Computed values

When In2S3 (I41/amd) is measured, the formation enthalpy is -355.6 kJ/mol (298 K). According to PET-OMat-S+D3(BJ) (machine-learned potential), the indium sulfide In₂S₃ (space group No. 12) has a formation energy from the elements of -0.66 eV atom⁻¹.
According to r2SCAN, Y₃PS₂ (space group No. 71) has a formation energy from the elements of -2.23 eV atom⁻¹.
At the r2SCAN level, the Hf-Ta-Zn-Ga compound HfTaZnGa (space group No. 119) shows a formation energy from the elements of -0.23 eV atom⁻¹.
Experiment gives WO2Cl2 (phase not stated) a formation enthalpy of -186.5 kcal/mol (298 K). According to r2SCAN+rVV10, WO₂Cl₂ (space group No. 26) has a formation energy from the elements of -1.80 eV atom⁻¹.